* monoclinic Ni3Co2Fe5 (No. 10): EAM (force field) volume 11.4 Å³/atom
* ScBi2FeO6 (R3): WC (remark: not the ground state) largest spin moment on one atom 3.934 μB
* orthorhombic ordered W0.25Mo0.75S2 (No. 25), P on the S site (site 3 of 4), 1 in 16: PET-OMAD-S+D3(BJ) (machine-learned potential) substitution energy 1.54 eV
* WMo (Cmmm), (010) surface, 8.9 Å film: PBE work function 4.74 eV
* rhombohedral ordered GaTe0.5Se0.5 (No. 160): PBE+D3(BJ) (remark: doubtful: the gap is so narrow that the bands may be inverted) hole mass (harmonic mean over directions) 0.128 m_e
* monoclinic GaAlSc4N6 (No. 8): PET-OMAD-S (machine-learned potential) volume 10.4 Å³/atom
* tetragonal HfSiS(100) surface (No. 129), 7.0 Å film: PBEsol mean distance to the nearest neighbour 2.502 Å, distance between the film's outermost nuclei 5.749 Å, shortest distance between two atoms 2.443 Å
* PtAu (R-3m), neutral Au vacancy, 32-atom cell, Au-rich: r2SCAN formation energy 0.60 eV